First-principles data

| Compound | System | Functional | Remark | Ionization energy [eV] |
|---|---|---|---|---|
| GaSe | 2D form | HSEsol | - | 6.4 |
| BN | 2D form | HSE06@PBE | - | 6.6 |
| Sb₂STe₂ | 2D form, +2.4% in-plane biaxial strain | PBE0@PBE | - | 6.0 |
| SnSc₂Se₄ | 2D form | r2SCAN+rVV10 | doubtful | 5.5 |
| ZnWO₄ | 2D form | GGA-PBEsol | - | 7.6 |
| CdI₂ | 2D form | GGA-PBE | - | 6.4 |
| GaS | sheet, on the lattice of GaSe | GGA-PBEsol | - | 6.0 |
| SbInSe₂Te | 2D form | GGA-PBEsol | doubtful | 4.8 |
| Ga2TeSe | sheet | PBE+D3(BJ) | doubtful | 5.1 |
| BiSb₃S₆ | 2D form | RPBE | doubtful: it relaxed to a cell whose proportions differ from the given one's by over 8% | 6.1 |
| SnO | 2D form | GGA-PBEsol | - | 5.5 |
| NiAsS₃ | 2D form | GGA-PBE | - | 5.1 |
| Sn2SSe | sheet | GGA-PBE | doubtful: the k-points may have missed a band edge, or a crossing of bands | 4.3 |
| MoS₂ | 2D form, at the lattice parameters of MoSe₂ | LDA | - | 5.7 |
| ordered Hf₀.₅Zr₀.₂₅Ti₀.₂₅S₂ | 2D form | HSEsol | - | 6.8 |
| In₂ScSbSe₂Te₄ | 2D form | HSE06 | doubtful | 5.8 |
| Sn₂TiS₃Se₃ | 2D form | GGA-PBE | doubtful | 5.9 |
| GaTe | 2D form, -1% in-plane biaxial strain | LDA | - | 5.5 |
| ordered Hf₀.₅Zr₀.₅O₂ | 2D form | WC | - | 8.1 |
| CaH₄ZnO₄ | 2D form, +1% in-plane biaxial strain | GGA-PBE | - | 4.4 |
| GeSb₂S₄ | 2D form | rev-vdW-DF2 | doubtful | 6.2 |
| BSb | sheet, +1% biaxial strain in its plane | HSE06@PBE | - | 4.6 |
| W₂MoSe₆ | 2D form, at the lattice parameters of W₂MoS₆ | LDA | - | 5.3 |
| Hf₂TiS₆ | 2D form, +0.75% in-plane biaxial strain | GGA-PBEsol | - | 6.2 |